DFT results

PBE gives the (110) surface of NbNO (I41md) (7.0 Å film) an electron affinity (EA) of 4.48 eV.
LDA gives a (110) slab of orthorhombic YAl2N3 (#36) (10.0 Å thick film) an electron affinity (EA) of 1.95 eV.
PBEsol gives the (001) surface of ZnSiO3 (C2/m) (22.1 Å film) an electron affinity (EA) of 4.97 eV.
revTPSS gives a (100) slab of orthorhombic TaNbO5 (#31) (7.7 Å thick film) an electron affinity (EA) of 3.95 eV.
Experiment gives SnO (P4/nmm) an electron affinity of 3.8 eV (printed film about 4 nm thick, UPS). PBE+D3 gives a sheet of alpha-SnO (P4/nmm) (3 layers) an electron affinity (EA) of 3.81 eV.
PBE gives a 2D slab of rhombohedral BiNbC2 (#160) (1 layer thick) (remark: doubtful) an electron affinity (EA) of 5.03 eV.
r2SCAN+D3(BJ) predicts that a sheet of BiSb5Se2Te7 (Cm) (2 layers) (remark: doubtful) has an electron affinity (EA) of 4.56 eV.
rev-vdW-DF2 gives a 2D slab of monoclinic SnPtS2Se2 (#12) (2L) an electron affinity (EA) of 4.95 eV.
PBE+D3(BJ) predicts that a 2D slab of CdI2-type PtSe2 (2L) has an electron affinity (EA) of 4.58 eV.
PBEsol predicts that a (010) slab of monoclinic ordered Sc0.5Al0.5N (#12) (6.0 Å thick film) has an electron affinity (EA) of 2.66 eV.
PBE predicts that a 2D slab of bulk Janus 3R-MoSSe (2L) (remark: doubtful) has an electron affinity (EA) of 3.51 eV.
HSE06@PBE predicts that a (110) slab of thortveitite-type Mg2As2O7 (5.1 Å thick film) has an electron affinity (EA) of 3.75 eV.